Simulation summary

r2SCAN+rVV10 run on M-phase (P21/c) Hf0.5Zr0.5O2 (-111) film with 6 layers of metal ions and vacuum on both sides, interleaved Hf and Zr planes, top and bottom surfaces each with 2 H2O adsorbed per 44 Å² cell (remark: not checked against measurements; sensitive to the arrangement of H) finished: average metal–oxygen bond distance for O bonded to 3 cations on the side with the lower vacuum level = 2.13 Å, average net charge from Bader partitioning for oxygen bonded to 3 cations at the surface with the lower vacuum energy level = -1.32 e, average metal–oxygen bond distance for O bonded to 4 cations on the side with the lower vacuum level = 2.18 Å, average net charge from Bader partitioning for oxygen bonded to 4 cations at the surface with the lower vacuum energy level = -1.36 e, avg. bond length of OH bound to 1 cation (lower-E_vac face) = 2.10 Å, average Bader charge of OH bonded to 1 cation on the surface with the lower vacuum level = -0.70 e
detailed balance with unit sticking on rev-vdW-DF2 run on CH3NH2 adsorbed on Al-terminated D023-ZrAl3(110) (remark: this method missed its lab check on binding energies) finished: log₁₀ of the desorption rate coefficient in s⁻¹ at 200 °C = 5.4, log₁₀ of the desorption rate coefficient in s⁻¹ at 300 °C = 7.2, log₁₀ of the desorption rate coefficient in s⁻¹ at 400 °C = 8.5
DFT (PBEsol) run on Nb_3 cluster on the clean wurtzite ZnO(10-10) surface, most favorable adsorption geometry found, cluster unreacted with the surface (remark: the same calculation in r2SCAN+rVV10 missed its lab check; rests on an intact structure that is metastable against reacting with the surface) finished: energy gain per atom on clustering of isolated adatoms (positive if clustering is favourable) = 1.80 eV, E/atom above the bulk metal = 1.98 eV
LAK on r2SCAN geometries run on amorphous Ga-Zn-O with Ga:Zn = 1:5, O atom (bonded to 1 Ga and 2 Zn; 2.81 Å from the defect) at an O vacancy holding one H (charge +1; as H on metal; the missing O was bonded to 4 Zn; nearest metals Zn at 1.8 Å, Zn at 1.9 Å, Zn at 2.6 Å, Zn at 2.7 Å and Zn at 3.1 Å) (remark: such values missed their lab check; a learned potential made the glass) finished: C_Q(¹⁷O) = 3.25 MHz
hybrid DFT (HSE06) run on a C dangling bond (backed by three Si, a C adatom over a second-layer C) with added SH near the interface of SiO2 on the polar faces of 4H-SiC, 0.4 Å into the amorphous SiO2 from interface 1, the Si face, (0001), of 4H-SiC against SiO2 (remark: one site in one model; the passivant also bonds to other atoms; the defect moves or rebonds away from this site; this method missed its lab check) finished: isotropic C-13 hyperfine coupling of the atom with the largest spin density, charge state +1 = 218.4 MHz
ωB97M-V/SMD//B3LYP-D4 with no outer waters run on aqueous conversion of [La(C10H12N2O8)(H2O)3]⁻ (roughly capped square antiprismatic, singlet, ligand bound by 2 amine N and 4 carboxyl O) to [La(C10H12N2O8)(H2O)]⁻ (pentagonal bipyramidal, singlet, ligand bound by 2 amine N and 4 carboxyl O), balanced by liquid water; ligand, in any protonation state: ethylenediaminetetraacetate (remark: not checked against measurements) finished: standard free energy change ΔG° at 25 °C = -11.2 kJ/mol
DFT (r2SCAN) run on 4H-carborundum, F in an interstitial position neighboring a Be-on-Si substitution, 4H polytype, charge -1, C1 symmetry, local vibrational mode: the 4th highest of 5, mostly of atoms other than the defect's F and Be, in a phonon gap (remark: its lab check passed, but had no case like this) finished: harmonic vibrational frequency = 704 1/cm, wavenumber ν̃ in the harmonic approximation (C-13 rather than C-12 at a site 1.84 Å away from the defect's Be) = 693 1/cm
PBEsol ΔSCF on r2SCAN+rVV10 geometries run on bare Mo(110) surface, C atom (bonded to 2 H, N and C) of intact adsorbed HNEtMe, θ = 0.89 nm⁻² (remark: its lab check passed, but had no case like this) finished: C 1s BE (vs. EF, one-point calibration to experiment) = 285.96 eV
DFT (r2SCAN) run on Si dangling bond (backed by three Si) with B in place of the Si near the interface of SiO2 on Si0.75Ge0.25(001) strained to Si, at a depth of 0.8 Å in the Si0.75Ge0.25 from interface 2 (remark: one site in one model; not checked against measurements) finished: passivation reaction energy (negative if exothermic) exchanging atoms with α-rhombohedral B and Si (Fermi level at mid-gap of Si0.75Ge0.25) = 0.79 eV
rev-vdW-DF2//r2SCAN+rVV10 run on clean RuO2(110), etch step CH3F(g) → CH3 (on 1 Ru) + F (on 1 Ru) (CH3F breaking its C-F bond), 1.18 nm² surface cell (remark: not checked against measurements; its electronic state is in doubt; r2SCAN+rVV10's magnetism here may be an artefact) finished: binding energy of the reactant on the surface before reaction (negative if bound) = -0.75 eV, ΔE from the separated reactants to the product = -0.74 eV
r2SCAN+rVV10//rev-vdW-DF2 run on SiH3CH3 adsorbed on Si-terminated tetragonal WSi2(112) precovered with 18.5 W per nm², 1.24 nm² cell (remark: the same calculation in rev-vdW-DF2 missed its lab check on clean surfaces; an adsorbed state may be short-lived; it may split as it lands; the layer is metastable; it binds differently on the clean surface) finished: ΔΔE_ads vs. clean surface (positive = weaker binding) = -2.85 eV
PBEsol on HSE06 geometries run on θ-aluminum(III) oxide, H in an interstitial position neighboring a N-on-O substitution, charge state +1, total spin 1/2, O site with CN = 3 (avg. O–Al 1.79 Å), point group ≈ C1 (remark: this charge is never the stable one) finished: spin population summed over all Al atoms = 0.01 electrons, spin population summed over all H atoms = 0.00 electrons, spin population summed over all N atoms = 0.78 electrons, spin population summed over all O atoms = 0.21 electrons
DD-RSH-CAM run on Zn7MgSe8 (#216), Hf-on-Mg substitution, alloy with an ordered atomic arrangement finished: nearest-neighbour Hf–Se distance, charge state +2 = 2.52 Å, displacement of Hf from the lattice site in charge state +2 = 0.03 Å, nearest-neighbour Hf–Se distance, charge state +1 = 2.56 Å, displacement of Hf from the lattice site in charge state +1 = 0.01 Å, nearest-neighbour Hf–Se distance, charge state 0 = 2.59 Å, displacement of Hf from the lattice site in charge state 0 = 0.02 Å
hybrid DFT (HSE06) run on O-site N in amorphous Ga-Zn mixed oxide ([Ga]:[Zn] = 5:1), at an O site with original Ga–O bond lengths of 1.84, 1.86 and 2.01 Å (remark: a learned potential made the glass; not checked against measurements, and a related check on crystals missed; a single hole may be bound too weakly; one site in one model; may include the glass's own relaxation; includes a lasting rearrangement of the glass) finished: U_eff = 0.77 eV
hybrid DFT (HSE06) run on monoclinic hafnium(IV) oxide (#14), Li in an interstitial position neighboring a La-on-Hf substitution, charge +2, spin 1, about C1 symmetry, nucleus: Hf with 7 O at 2.04 to 2.20 Å and 1 Li at 2.51 Å, 2.08 Å from the atom with the most spin (remark: the isotropic part lacks core polarization) finished: principal component of A(¹⁷⁷Hf) with the smallest absolute value = -10.9 MHz, ¹⁷⁷Hf HFC principal value Aii (second largest in magnitude) = -11.8 MHz, principal component of A(¹⁷⁷Hf) with the largest absolute value = -12.4 MHz
HSE06 ΔSCF on r2SCAN+rVV10 geometries run on AlN(10-10), with one F on each top Al and one H on each top N, C atom (bonded to 3 H and N; one of 8 alike) of intact adsorbed Hf(NMe2)4, θ = 1.08 nm⁻² (remark: its lab check passed, but had no case like this) finished: C 1s core ionization energy (relative to the vacuum level of the surface with no adsorbate, calibrated using one experimental peak) = 291.40 eV